HSE06 ΔSCF on r²SCAN+rVV10 geometries predicts that a C atom (in C9H17HfN2O3; bonded to 3 H and N; one of 3 alike) of the adsorbed product of the step O-Hf(C5H5)(NMe2)2* + O3 → O-Hf(C5H5)(NMe2)(NMeCH2-OOOH)* (earlier: HfCp(NMe2)3 binds at O-H and loses NMe2 as HNMe2) on α-cristobalite SiO2(101) slab with single (Q3) silanols at a coverage of 4.9 nm⁻² (coverage 0.61 per nm²) (remark: not checked against measurements; the product may have lower forms) has a BE(C 1s) − BE(C 1s of C bound to 3 H and one N in gas-phase HfCp(NMe2)3) of 0.52 eV.